1. Pt2GeSi in Pmma, (100) surface plane, 4.9 Å film: DFT (PBEsol) specific surface energy 0.82 J/m²
2. BiSbTe3 in R3m, two-dimensional crystal, 1 layer: PBEsol+D3(BJ) computed energy band gap 0.76 eV
3. wolframite-type MnMoO4: LDA+U (remark: not the ground state) largest atomic spin magnetic moment 4.463 Bohr magnetons
4. ScZr2C3 in I4/mmm, neutral scandium vacancy (V_{Sc}), 30-atom cell: DFT-LDA density of states N(E) averaged over approximately E_F ± 0.4 eV 0.365 states/eV per atom
5. Ag5CuSn2 in Pm: r2SCAN meta-GGA density of states N(E) averaged over approximately E_F ± 0.4 eV 0.256 states/eV per atom
6. B3 MgTe, (110) surface plane, 6.9 Å film: PBEsol+SOC conduction band minimum below the vacuum level 3.44 eV
7. CaAu2Cd, film with its surfaces parallel to the (110) planes, about 7 Å thick, with Ag for the outermost Ca: DFT-LDA computed energy band gap 0.00 eV
8. NbN, film with its surfaces parallel to the (10-10) planes, about 10 Å thick, with Mo for the outermost Nb: r2SCAN meta-GGA net spin moment 0.20 Bohr magnetons per atom
9. InSnPBr in R3m, neutral Sn-on-P antisite, 28-atom cell, from the pure elements: SevenNet-l3i5 (machine-learned potential) formation enthalpy 0.47 eV
10. LiMnAs in P4/nmm, neutral As vacancy, 24-atom cell: DFT (PBEsol) (remark: not the ground state) average outward displacement of the defect's nearest neighbors -0.101 Å, maximum displacement of a host atom from its unrelaxed position 0.143 Å
11. HfSnSiGeO8 in Cm: MACE-MPA-0 (machine-learned potential) mean atomic volume 12.0 Å³/atom
12. Y2Pt2SiTe in R3m, neutral platinum antisite on the tellurium site (Pt_{Te}), 24-atom cell: DFT (PBEsol) density of states N(E) averaged over approximately E_F ± 0.4 eV 0.335 states/eV per atom